When an In atom (neighbours O at 2.09, 2.09, 2.10 and 2.24 Å; nearest metal Ga at 3.09 Å; 1.73 Å from the defect) at an O vacancy (charge +1; the missing O was bonded to 1 In and 2 Ga; nearest metals In at 1.7 Å, Ga at 1.8 Å, Ga at 2.3 Å, Ga at 3.2 Å and Ga at 3.6 Å) in amorphous InGaZnO4 of low density (4.75 g/cm³) is calculated with LAK on r2SCAN geometries (remark: a learned potential made the glass; this form is never the stable one in HSE06), the integrated s spin density within the atom's PAW sphere is 0.055 electrons, the l = 1 projected spin population in the atom's PAW augmentation sphere is 0.045 electrons and the d-orbital spin population in the atom's PAW sphere is 0.008 electrons.